Calculated properties

## KSb(CO₃)₂ (C2/c, monoclinic)
r²SCAN shifted to the HSE06 gap results
refractive index at 589 nm (at 20° from c): 1.65
refractive index at 589 nm (along b): 1.73
refractive index at 589 nm (at 47° from a): 1.76

## Ca3Ni2Pd7 (R-3m)
r2SCAN results
log moment slope with log volume: 1.54
hydrostatic bulk modulus: 111 GPa

## PdCr₃S₆ (R3̄, rhombohedral)
r2SCAN results
magnetic moment: 0.20 μB/atom

## Zr₆AgSb₂ (P6̄2m, hexagonal)
r2SCAN results
states at the Fermi level: 0.75 per eV per atom

## Tm₆BiO₁₂ (R3̄, rhombohedral)
r2SCAN results
remark: 4f levels left out
net moment without 4f moments: 1 μB per formula unit
magnetisation without 4f moments: 0.046 T
spin polarisation at Fermi level percent without 4f moments: -100

## Hf₂As₂TeS (Imm2, orthorhombic)
r2SCAN results
field gradient Vzz (S): -1.47 ×10²¹ V/m²
field gradient's asymmetry (S): 0.07
quadrupole coupling size (S): 2.46 MHz
highest NQR line (S): 1.23 MHz

## NaPuMoO₄(SO₄) (I4̄, tetragonal)
r²SCAN+U results
magnetisation: 0.38 T

## HfZrNiP (P2₁/m, monoclinic)
r2SCAN results
nearest neighbours (Ni–P): 2.29 Å
nearest neighbours (Hf–Ni): 2.68 Å
nearest neighbours (Zr–Ni): 2.68 Å

## GeTa₃(PO₄)₆ (R3, rhombohedral)
r2SCAN results
electron effective mass: 3.30 m_e

## KMgPuCl₆ (P3̄1c, trigonal)
r²SCAN+U results
energy above hull: 26 meV/atom
density: 3.16 g/cm³

## Li₆Pb₂O₇ (P1̄, triclinic)
r²SCAN shifted to the HSE06 gap results
refractive index at long wavelengths: 1.95
electronic permittivity: 3.80
refractive index at 589 nm: 2.03
birefringence at long wavelengths: 0.101
birefringence at 589 nm: 0.121
Abbe number: 13

## AgCrO4 (C2/m)
r²SCAN+rVV10 results
electron effective mass: 3.50 m_e

## Ni₃Ir₂Cu (Fddd, orthorhombic)
r2SCAN results
electrons per atom (filled shells, Ni 3d): 8.8
band centre from the Fermi level (filled shells, Ni 3d): -2.10 eV
electrons per atom (filled shells, Ir 5d): 8.0
band centre from the Fermi level (filled shells, Ir 5d): -3.64 eV
electrons per atom (filled shells, Cu 3d): 9.7
band centre from the Fermi level (filled shells, Cu 3d): -2.98 eV

## G-phase Hf₆Co₁₆Si₇
r2SCAN results
computed band gap with spin-orbit coupling: 0.00 eV

## BaRhAsF (P4/nmm, tetragonal)
r2SCAN results
electrons per atom (filled shells, As 4p): 3.8
band centre from the Fermi level (filled shells, As 4p): -4.06 eV
electrons per atom (filled shells, F 2p): 5.7
band centre from the Fermi level (filled shells, F 2p): -6.54 eV

## TlAsI₄ (C2/c, monoclinic)
r²SCAN+rVV10 results
formation energy: -0.30 eV/atom

## PdCu5Ge2 (Pbam)
r2SCAN results
volume: 12.8 Å³/atom

## Fe₃Al₂Si (P6₃/mmc, hexagonal)
r2SCAN results
largest spin moment within a sphere: 2.17 μB

## C7H7ClN2O3 (C2/c)
r²SCAN+rVV10 results
nearest neighbours (H–Cl): 1.92 Å

## TaAuZn₂ (P4mm, tetragonal)
r2SCAN results
states at Fermi level with spin-orbit coupling: 0.28 per eV per atom

## SrCo₄Sb₁₂ (Im3̄, cubic)
r2SCAN results
states at the Fermi level: 0.33 per eV per atom

## Ni₃Fe₂Ti(PO₄)₆ (R3, rhombohedral)
r²SCAN+U results
formation energy: -2.11 eV/atom

## BaSr4H10 (R-3m)
HSE06 results
computed band gap: 1.78 eV

## Zr₂NiRuSb₂ (I4̄2d, tetragonal)
r2SCAN results
volume: 20.0 Å³/atom